Computed values

r2SCAN with HSE06 band edges gives a Nb3Be/amorphous Al2O3 gate stack (remark: a learned potential made the glass; doubtful) a p-SBH of 4.503 eV. r2SCAN+rVV10 with HSE06 band edges gives hexagonal MoTe2(0001) with an orthorhombic Ag3Sn(100) overlayer (remark: this method failed a lab check: a barrier's change between two metals on one substrate) an n-SBH of 0.25 eV and a p-SBH of 0.96 eV. r²SCAN predicts that a crystalline Zr3MoN4/amorphous HfO2 gate stack, interfacial oxygen 2 nm⁻² (remark: a learned potential made the glass) has a work function Φ of the detached electrode of 4.783 eV and an unrelaxed work of adhesion of 3.976 J/m2. r2SCAN+rVV10 predicts that 6H SiC(0001)B/rhombohedral B6P(0001) has a work of separation W_sep of 5.99 J/m2, a shortest nearest-neighbor distance across the interface of 1.59 Å and a dipole-induced potential shift at the interface of -0.37 eV. dielectric-dependent PBE0 predicts that amorphous Al0.7Y0.3O1.5 on 4H-SiC (remark: a learned potential made the glass) has a calculated Eg of the dielectric of 6.579 eV. r2SCAN+rVV10 with HSE06 band edges predicts that trigonal TiS2(0001) with a C11b TaNi2(110) overlayer (remark: this method failed a lab check: a barrier's change between two metals on one substrate) has an n-SBH of 0.23 eV and a p-SBH of 0.38 eV. r²SCAN predicts that TaPd2 on GaAs(110) has an energy per unit interface area of 0.68 J/m2. r2SCAN+rVV10 predicts that marcasite-type NiSb2(101)/rhombohedral CuInO2(01-12) (remark: this method failed a lab check: work of separation) has a work of separation W_sep of 0.86 J/m2. r2SCAN+rVV10 predicts that In(101)/HfSi2(111) (C49 type) has a work of separation W_sep of 1.40 J/m2, an effective work of adhesion min(W_sep, 2γ_metal) of 1.03 J/m2, a contact angle of 0 ° and a separation between the metal and substrate slabs of 2.02 Å. r2SCAN+rVV10 predicts that a stack of two NbF4 monolayers has an ideal work of separation of 0.428 J/m2 and a vdW gap between facing atomic planes of 0.134 Å. r2SCAN+rVV10 predicts that bixbyite Gd2O3(110)/cubic InP(110) has a work of separation W_sep of 0.77 J/m2, a shortest nearest-neighbor distance across the interface of 2.13 Å and a dipole-induced potential shift at the interface of -1.90 eV. a dielectric-dependent hybrid with spin–orbit coupling predicts that β-Al0.75In0.25GaO3/β-In0.25Ga1.75O3 on β-Al0.75In0.25GaO3(−201) (remark: this method failed a lab check: barrier for holes) has a valence-band edge of β-Al0.75In0.25GaO3 above that of β-In0.25Ga1.75O3 of -0.109 eV. r2SCAN+rVV10 gives a stack of two BiS2 monolayers (remark: this method failed a lab check: normal stiffness) a normal stiffness per unit area of 59.0 GPa/nm. r2SCAN+rVV10 predicts that Im-3m Mo(111) on I4/mmm TaNi2(110) has a work of separation W_sep of 5.04 J/m2, a shortest nearest-neighbor distance across the interface of 2.29 Å and a Φ(Mo) − Φ(TaNi2) of -0.92 eV. r²SCAN predicts that Si in place of Al or In at the interface of In0.5Al0.5As on InP(001) (1.43×10¹⁴ per cm²) has a ΔE_seg (InP bulk → interface) of -0.06 eV, a ΔE_seg (In0.5Al0.5As bulk → interface) of -0.27 eV and a partition energy in In0.5Al0.5As relative to InP of 0.21 eV. r2SCAN+rVV10 gives monoclinic HfZrO4(10-2)/hexagonal WC(11-20) (remark: this method missed its lab check) a static relative permittivity of the film normal to the interface of 20.8. r2SCAN+rVV10 with HSE06 band edges predicts that monoclinic As2Te3(201) covered by tetragonal AlInP2(100) [zincblende (110)] has a valence-band edge of AlInP2 above that of As2Te3 of -0.42 eV and a conduction-band edge of AlInP2 above that of As2Te3 of 1.10 eV. r2SCAN+rVV10 predicts that cubic In2O3(110)/monoclinic Ba3As14(010) has a work of separation W_sep of 0.80 J/m2, a shortest nearest-neighbor distance across the interface of 2.55 Å and a dipole-induced potential shift at the interface of -0.98 eV. a dielectric-dependent hybrid with spin–orbit coupling gives a BiGaO3/Ca0.5Pb0.5Hf0.75Ti0.25O3 heterostructure (substrate: KTaO3(001)) a valence-band edge of BiGaO3 above that of Ca0.5Pb0.5Hf0.75Ti0.25O3 of -0.193 eV, a calculated band gap Eg of BiGaO3 of 2.961 eV and a calculated band gap Eg of Ca0.5Pb0.5Hf0.75Ti0.25O3 of 3.365 eV. r2SCAN+rVV10 predicts that SnSe(010) [Cmcm]/InSe(0001) [P63/mmc] has a work of separation W_sep of 0.31 J/m2, a shortest nearest-neighbor distance across the interface of 3.40 Å and a dipole-induced potential shift at the interface of -0.10 eV. r²SCAN gives Sc on Si(001) an energy per unit interface area of -2.00 J/m2. r2SCAN+rVV10 gives Rh(001)/V-ended V3Si(001) (A15 type) a separation between the metal and substrate slabs of 0.96 Å. r2SCAN+rVV10 with HSE06 band edges gives Ta(110)/Zr-ended CaZrO3(010) (orthorhombic perovskite type) an n-SBH of 1.46 eV. r2SCAN+rVV10 gives orthorhombic PdSi(011)/high-temperature BaGeO3(001) a shortest nearest-neighbor distance across the interface of 1.75 Å and a dipole-induced potential shift at the interface of 3.04 eV. r2SCAN+rVV10 predicts that body-centered cubic Nb(110)/cubic AlP(110) (remark: this method failed a lab check: work of separation) has a work of separation W_sep of 2.77 J/m2. r2SCAN+rVV10 with HSE06 band edges predicts that orthorhombic ScAlN2(110) [wurtzite (10-10)] with a NaCl-type TbAs(100) overlayer (remark: this method failed a lab check: a barrier's change between two metals on one substrate; 4f levels left out) has an n-SBH of 2.05 eV and a p-SBH of 2.16 eV. r²SCAN gives ScAs on ZnO(10-10) an energy per unit interface area of -1.08 J/m2. r2SCAN+rVV10 predicts that Ag(001)/GaN(11−20) (wurtzite type) has a separation between the metal and substrate slabs of 2.13 Å. r2SCAN+rVV10 predicts that Fm-3m AcH2(111) on P-3m1 CaZn2As2(0001) has a shortest nearest-neighbor distance across the interface of 1.76 Å and a dipole-induced potential shift at the interface of -1.62 eV. r2SCAN+rVV10 with HSE06 band edges predicts that rhombohedral Ba3W2O9(01-12) covered by zinc-blende BN(110) has a valence-band edge of BN above that of Ba3W2O9 of 0.88 eV and a conduction-band edge of BN above that of Ba3W2O9 of 1.75 eV. r2SCAN+rVV10 with HSE06 band edges gives Pm-3m HfRu(100) on Pnma SrV2O6(100) (remark: this method failed a lab check: a barrier's change between two metals on one substrate) an n-SBH of 0.34 eV and a p-SBH of 3.87 eV. r2SCAN+rVV10 with HSE06 band edges gives Pm-3m NiAl(110) on P-3m1 Mg3Sb2(10-11) (remark: this method failed a lab check: a barrier's change between two metals on one substrate) an n-SBH of 0.22 eV and a p-SBH of 0.29 eV.